Simulation summary

Formula  Case  Theory  Ground-state q_Bader(N) [e]  q_Bader(N) with the core hole (hole charge included) [e]  Number of electrons gained by the adsorbate on core-hole formation from Bader analysis, which overestimates the charge transfer
hydroxylated monoclinic HfO2(-111), with 2.3 terminal OH and 2.3 bridging OH per nm²  N atom (bonded to 2 H and C, and to Hf of the surface; donating an H bond to O) of intact adsorbed MeNH2, coverage 0.76 per nm²  r2SCAN on r2SCAN+rVV10 geometries  -1.27  -1.28  0.19